First-principles data

Formula  Case  Functional  Remark  Thermochemical threshold Eth(0 K) [eV]
gas-phase DEA reaction CHF2CF2 + e⁻ → CHF2CF + F⁻  parent molecule: 1,1,2,2-tetrafluoroethyl radical  ωB97M-V//ωB97X-D3(BJ)  not checked against measurements  1.38